{"formula": "Al3Hf", "sg": "I4/mmm", "case": "free-standing 0.81 nm diameter [100] nanowire, D022 structure, 12 atoms per repeat, as Al9Hf3", "xc": "RPBE on rescaled r²SCAN geometries", "remark": "functionals differ widely on its moments", "max. site magnetic moment [μ_B]": 0.00}
{"formula": "NiSi2", "sg": "Fm-3m", "case": "free-standing 0.62 nm thick (111) film, 6 atomic layers, both faces Si-terminated and cut 0.78 Å above the next Ni layer", "xc": "r²SCAN", "remark": "magnetic here, unlike the bulk, perhaps spuriously; another spin state competes", "max. site magnetic moment [μ_B]": 0.05, "minimum atomic magnetic moment m_min (negative when opposite to the largest moment) [μ_B]": 0.01, "signed sum of atomic magnetic moments in the 6-atom cell [μ_B]": 0.22}
{"formula": "hafnium nitride (HfN)", "sg": "Fm-3m, #225", "case": "substrate-free layer, 1.75 nm thick, parallel to the (110) plane, 11-layer slab", "xc": "RPBE on rescaled r²SCAN geometries", "max. site magnetic moment [μ_B]": 0.32, "minimum atomic magnetic moment m_min (negative when opposite to the largest moment) [μ_B]": -0.01, "signed sum of atomic magnetic moments in the 22-atom cell [μ_B]": 0.67}
{"formula": "Ru2Al3", "sg": "I4/mmm, #139", "case": "free-standing wire, 1.34 nm across and running along [100],, Al19Ru13 per period, 32 atoms in total", "xc": "RPBE on rescaled r²SCAN geometries", "remark": "its moments gain little, and may vanish with more k-points; another spin state competes", "max. site magnetic moment [μ_B]": 0.13, "minimum atomic magnetic moment m_min (negative when opposite to the largest moment) [μ_B]": 0.00, "signed sum of atomic magnetic moments in the 32-atom cell [μ_B]": 0.17}
{"formula": "nickel (Ni)", "sg": "Fm-3m, #225", "case": "substrate-free layer, 1.2 nm thick, parallel to the (111) plane, 6-layer slab", "xc": "PBEsol", "max. site magnetic moment [μ_B]": 0.66, "minimum atomic magnetic moment m_min (negative when opposite to the largest moment) [μ_B]": 0.62, "signed sum of atomic magnetic moments in the 6-atom cell [μ_B]": 3.86}
{"formula": "molybdenum phosphide (MoP)", "sg": "P-6m2, #187", "case": "free-standing wire, 1.66 nm across and running along [10-10],, Mo42P42 per period, 84 atoms in total", "xc": "PBEsol on rescaled r²SCAN geometries", "remark": "functionals differ widely on its moments", "max. site magnetic moment [μ_B]": 0.00}
{"formula": "zirconium trialuminide (Al3Zr)", "sg": "I4/mmm, #139", "case": "free-standing wire, 0.81 nm across and running along [100],, D0_23, 12-atom axial repeat (Al9Zr3)", "xc": "RPBE on rescaled r²SCAN geometries", "remark": "functionals differ widely on its moments; its moments gain little, and may vanish with more k-points", "max. site magnetic moment [μ_B]": 0.06, "minimum atomic magnetic moment m_min (negative when opposite to the largest moment) [μ_B]": 0.00, "signed sum of atomic magnetic moments in the 12-atom cell [μ_B]": 0.10}
{"formula": "WSi2", "sg": "I4/mmm", "case": "free-standing 1.14 nm thick (110) film, 5 atomic layers, with 5.6 F atoms/nm² adsorbed in an ordered layer on the top face", "xc": "RPBE on rescaled r²SCAN geometries", "remark": "functionals differ widely on its moments", "max. site magnetic moment [μ_B]": 0.00}
{"formula": "Al3Ir", "sg": "P63/mmc, #194", "case": "substrate-free layer, 1.93 nm thick, parallel to the (0001) plane, 15 atomic layers, Al termination on both faces, as-cut d12 = 1.32 Å to the mixed Al/Ir subsurface layer", "xc": "RPBE on rescaled r²SCAN geometries", "max. site magnetic moment [μ_B]": 0.13, "minimum atomic magnetic moment m_min (negative when opposite to the largest moment) [μ_B]": 0.00, "signed sum of atomic magnetic moments in the 20-atom cell [μ_B]": 0.50}
{"formula": "Os2Al3", "sg": "I4/mmm, #139", "case": "free-standing wire, 0.47 nm across and running along [100],, Al2Os2 per period, 4 atoms in total", "xc": "PBEsol on rescaled r²SCAN geometries", "remark": "the relaxation wasn't fully converged", "max. site magnetic moment [μ_B]": 0.58, "minimum atomic magnetic moment m_min (negative when opposite to the largest moment) [μ_B]": -0.02, "signed sum of atomic magnetic moments in the 4-atom cell [μ_B]": 1.12}